At the r2SCAN+rVV10 level, the reaction AsH3(g) → AsH2* + H* (dissociative adsorption; AsH2 goes to the Ga atom and H to the As atom) at two bonded surface atoms (bare Ga and bare As) on unpassivated clean Al$_{0.5}$Ga$_{0.5}$As(110) surface (lateral cell area of 1.36 nm²) (remark: one random arrangement of the alloy) shows a new As-Ga bond length in the product of 2.43 angstrom and a new H-As bond length in the product of 1.51 angstrom. At the r2SCAN+rVV10 level, the reaction AsH3(g) → AsH2* + H* (dissociative adsorption; AsH2 goes to the Ga atom and H to the As atom) at a threefold atom at the trench's edge and the dimer atom that it bears (bare Ga and bare As) on clean GaAs(001)-β2(2×4) (2.55 nm² cell) shows a new As-Ga bond length in the product of 2.43 angstrom and a new H-As bond length in the product of 1.51 angstrom.